First-principles data

Compound; Space group; System; Functional; Remark; Result
wurtzite ZnO; P63mc; Na on Zn's site next to a vacancy of O, charge +1, atom: Zn with 3 O at 1.88 to 1.89 Å, 2.5 Å from the defect; r²SCAN ΔSCF; such values missed their lab check, which had only other elements; "ΔBE(Zn 2p) vs. defect-free bulk 1.42 eV; initial-state contribution to the Zn 2p core-level shift relative to the perfect crystal 1.69 eV; final-state relaxation contribution to the Zn 2p BE shift from the perfect-lattice value -0.27 eV"
a-In–Ga–Zn–O with cation ratio In:Ga:Zn = 3:1:1; -; "Zn atom (neighbours O at 1.93, 1.94, 1.99 and 2.06 Å; nearest metal In at 2.96 Å; 2.71 Å from the defect) at interstitial H (charge +1; as a hydroxyl; nearest metals Ga at 2.4 Å, Zn at 2.7 Å, Zn at 2.8 Å, Zn at 2.9 Å and Ga at 3.0 Å)"; LAK ΔSCF on r²SCAN geometries; "not checked against measurements; a learned potential made the glass; without the cell's charged background, about 0.2 eV higher per unit of positive charge"; Zn 2p core-level binding energy shift relative to the Zn average in the defect-free film 0.29 eV